First-principles data

| formula | space group | case | theory | remark | result |
|---|---|---|---|---|---|
| ordered NbW0.2Mo0.8 (101) | P4/mmm | film 6.3 angstroms in thickness | HSE06 | doubtful: it includes the strain energy of another functional's geometry | γ_surf 3.3 J/m² |
| KMnF4 (010) | P21/c | film 7.7 angstroms in thickness | PBEsol | - | max. atomic spin moment m_s 3.289 Bohr magnetons |
| TiMo3 (010) | P21/m | film 4.4 angstroms in thickness | LDA | - | WF 4.4 eV |
| MgLa2P2 (100) | P4/mbm | film 11.5 angstroms in thickness | PBEsol | - | WF 2.9 eV |
| Cs3AgF4 (100) | Immm | film 10.1 angstroms in thickness | HISS | - | computed energy gap 3.7 eV |
| LaRuGe3 | I4mm | - | optB88-vdW | doubtful: it includes the strain energy of another functional's geometry | enthalpy of formation -0.5 eV atom⁻¹ |
| Hf2PdNi3Al2 (11-20) | P3m1 | film 10.2 angstroms in thickness | PET-OMat-S (machine-learned potential) | - | γ_surf 1.9 J/m² |
| IrPt2CuAl8 | C222 | neutral aluminum on the platinum site (Al_Pt) (next to 8 Al and 2 Ir), 36-atom host supercell, chemical potentials taken from the elemental phases | r2SCAN-L | doubtful: it includes the strain energy of another functional's geometry | formation energy 1.2 eV |
| TiCu3Al2 | P63/mmc | Zn substituting for Al, 1 in 12 | HSEsol | - | DOS within ~0.4 eV of E_F 0.373 states/eV per atom |
| FePd6Cu2 | Fmmm | - | r²SCAN | - | magnetic moment per atom 0.5 μB/atom |
| CaPdAuAl2 | Fmm2 | - | PBEsol | - | cell length a 5.827 Å; cell parameter along the b axis 5.833 Å; c-axis length 11.36 Å; D_calc 6.837 g/cc; average nearest-neighbor distance ⟨d_NN⟩ 2.648 Å; average nearest-neighbor distance around Pd (CN = 5) 2.533 Å |
| BaMg2Si2 | I4/mmm | (100) surface, 13.8 Å film | LDA | doubtful: it includes the strain energy of another functional's geometry | γ_surf 1.0 J/m² |
| CaAu6Zn6 | P6/mmm | neutral missing zinc atom (v_Zn), supercell of 39 atoms | r²SCAN | - | DOS within ~0.4 eV of E_F 0.323 states/eV per atom |
| Li2AgTlCl6 | R3 | germanium at the thallium position (Ge_Tl), 1/4 substitution | r2SCAN+rVV10 | - | ΔE_sub 0.4 eV |
| ordered GaP0.125As0.875 | I-42m | lead at the gallium position (Pb_Ga) (next to 3 As and 1 P), 1/16 substitution | PBEsol | doubtful | ΔE_sub 1.8 eV |
| La2RhAs2 | P63/mmc | - | rev-vdW-DF2 | - | DOS within ~0.2 eV of E_F 0.683 states/eV per atom |
| MgCd2HgTe4 | P3m1 | (11-20) surface, 6.9 Å film | r²SCAN | - | electron affinity (EA) 3.6 eV |
| 4H-Ge | - | substitutional molybdenum (Mo_Ge) (site 2 of 2), 1/32 substitution | SevenNet-l3i5 (machine-learned potential) | - | ΔE_sub 3.0 eV |
| Ga2Al2P3Sb | P3m1 | neutral missing antimony atom (v_Sb), supercell of 32 atoms | ωB97X | doubtful | net spin magnetic moment per cell 0.500 Bohr magnetons; max. atomic spin moment m_s 0.116 Bohr magnetons |
| Sc2SnS4 | P4/mmm | nitrogen at the sulfur position (N_S) (next to 4 Sc and 2 Sn), x_N = 25% | PBEsol | - | DOS within ~0.4 eV of E_F 0.130 states/eV per atom |
| Y4RuPt3 (110) | P4/mmm | film 12.1 angstroms in thickness | PBEsol | - | WF 3.5 eV |
| Ta5W (010) | Cmmm | film 13.8 angstroms in thickness | PET-OMat-S (machine-learned potential) | - | γ_surf 2.3 J/m² |
| Ag2TeI6 | P-31m | sheet, 2 layers | HSE06+D3 | - | energy of cleavage 0.1 J/m² |
| Pd2TeSe6 (0001) | P-31m | film 19.4 angstroms in thickness | PBEsol | - | WF 5.1 eV |
| Ni2GaSi (110) | P4/mmm | film 5.9 angstroms in thickness | PBEsol | - | WF 4.9 eV |
| HfZrTiS6 | Cm | - | HSE06+D3 | - | computed energy gap 1.4 eV |
| Ba3Ga2Ge2 (010) | Immm | film 5.0 angstroms in thickness | WC | - | DOS within ~0.2 eV of E_F 0.669 states/eV per atom |
| ordered Cd0.6Zn0.4Se | Cm | - | GAM | - | enthalpy of formation -0.5 eV atom⁻¹ |
| Sr4RuFe3O12 | P4/mmm | neutral missing iron atom (v_Fe) (site 1 of 3), 40-atom host supercell, chemical potentials taken from the elemental phases | optPBE-vdW | doubtful: it includes the strain energy of another functional's geometry | formation energy 4.0 eV |
| SrTiF6 | R-3m | - | PBEsol | - | elastic constant C33 119.9 GPa; elastic constant C44 18.38 GPa; Poisson's ratio from the Hill-averaged bulk and shear moduli 0.386; v_L (polycrystal) 4.557 km s⁻¹; polycrystalline transverse sound velocity 1.966 km s⁻¹; θ_D^el 282.2 K |
| SrAsH | P21/m | selenium at the arsenic position (Se_As), 1/16 substitution | BEEF-vdW | doubtful: it includes the strain energy of another functional's geometry | ΔE_sub -0.1 eV |
| YScInN3 | Pmmn | - | HISS | - | computed minimum direct energy gap 2.929 eV |